Simulation summary

Crystal; System; Theory; Remark; Result
In-Ga-Zn oxide (amorphous, 1:4:1 metal atomic ratio); no defects, quench #4; LAK ΔSCF on r²SCAN geometries; "such values missed their lab check; a learned potential made the glass"; "avg. O 1s − In 3d BE separation shift (sample minus In2O3 crystal) 0.22 eV; change in the site-averaged binding-energy spacing ΔE_B(O 1s − Ga 2p) on going from crystalline β-Ga2O3 to the sample -0.21 eV; avg. O 1s − Zn 2p BE separation shift (sample minus ZnO crystal) -0.25 eV"
In-Zn-O in the amorphous phase (In:Zn at. ratio 5:1); in the absence of defects; LAK ΔSCF on r²SCAN geometries; "such values missed their lab check; a learned potential made the glass"; "change in the mean O 1s − In 3d binding-energy difference relative to crystalline In2O3, mean over 7 quenched samples -0.16 eV; shift of the mean BE(O 1s) − BE(In 3d) versus crystalline In2O3, minimum over 7 quenched samples -0.20 eV; shift in mean E_B(O 1s) − E_B(In 3d) with respect to crystalline In2O3, largest of 7 quenched samples -0.12 eV; between-sample variability (1 s.d.) of the shift in the mean O 1s binding energy referenced to In 3d, for 7 quenched samples 0.03 eV; change in the mean O 1s − Zn 2p binding-energy difference relative to crystalline ZnO, mean over 7 quenched samples -0.52 eV; shift of the mean BE(O 1s) − BE(Zn 2p) versus crystalline ZnO, minimum over 7 quenched samples -0.62 eV"